formula; case; theory; remark; result
gaseous SnMe3(SiH3); name: trimethyl(silyl)tin; ωB97X-D3(BJ); -; zero-point energy 3.631 eV
gaseous CF2Br2⁻; doublet, anion of: dibromodifluoromethane; ωB97X-D3(BJ); -; "zero-point energy 0.258 eV; lowest vibrational frequency in the harmonic approximation 56 cm^-1; max. harmonic vib. freq. 1107 cm^-1"
gaseous WF6(SMe2)⁻; doublet, in loosely held pieces, anion of: (dimethyl sulfide)hexafluorotungsten; ωB97X-D3(BJ); -; zero-point energy 2.430 eV
gaseous RuI2⁻; quartet, anion of: ruthenium diiodide; ωB97X-D3(BJ); -; zero-point energy 0.029 eV
gaseous HfCl4(NCMe); name: (acetonitrile)tetrachlorohafnium; ωB97X-D3(BJ); -; zero-point energy 1.421 eV
gaseous Se(iPr)2⁺; doublet, cation of: diisopropylselenium; ωB97X-D3(BJ); -; zero-point energy 5.149 eV
gaseous TaHCl3⁺; singlet, cation of: trichlorohydridotantalum; ωB97X-D3(BJ); -; "zero-point energy 0.311 eV; lowest vibrational frequency in the harmonic approximation 92 cm^-1; max. harmonic vib. freq. 2053 cm^-1"
gaseous HfCl(NH2)2⁺; singlet, cation of: diamidochlorohafnium; ωB97X-D3(BJ); -; "zero-point energy 1.405 eV; lowest vibrational frequency in the harmonic approximation 77 cm^-1; max. harmonic vib. freq. 3606 cm^-1"
gaseous BMe2(NCO)⁻; doublet, anion of: (isocyanato)dimethylborane; ωB97X-D3(BJ); the ion is at best metastable; zero-point energy 2.404 eV
gaseous Ru(allyl)⁺; triplet, cation of: (allyl)ruthenium; ωB97X-D3(BJ); -; zero-point energy 1.935 eV
gaseous NbCl5(CO)⁺; doublet, cation of: carbonylpentachloroniobium; ωB97X-D3(BJ); -; "zero-point energy 0.400 eV; lowest vibrational frequency in the harmonic approximation 66 cm^-1; max. harmonic vib. freq. 2339 cm^-1"
gaseous IrCp2⁻; singlet, anion of: bis(cyclopentadienyl)iridium; ωB97X-D3(BJ); -; zero-point energy 4.506 eV
gaseous GeCl2(NH2)2⁻; doublet, anion of: diaminodichlorogermane; ωB97X-D3(BJ); -; zero-point energy 1.474 eV
gaseous RhClBr⁻; triplet, anion of: bromochlororhodium; ωB97X-D3(BJ); -; zero-point energy 0.041 eV
gaseous MoH2Cl4; name: tetrachlorodihydridomolybdenum; ωB97X-D3(BJ); the neutral has a lower form; "zero-point energy 0.605 eV; lowest vibrational frequency in the harmonic approximation 94 cm^-1; max. harmonic vib. freq. 2196 cm^-1"
gaseous Se(SiMe3)⁺; triplet, cation of: (trimethylsilyl)selenium; ωB97X-D3(BJ); -; zero-point energy 3.048 eV